{"formula": "HfZrSn2Se8", "sg": "P-1, triclinic", "xc": "optB86b-vdW", "remark": "doubtful: it includes the strain energy of another functional's geometry", "ΔH_mix relative to HfSnSe4 (P-1) and ZrSnSe4 (P-1) [meV/atom]": 0.123}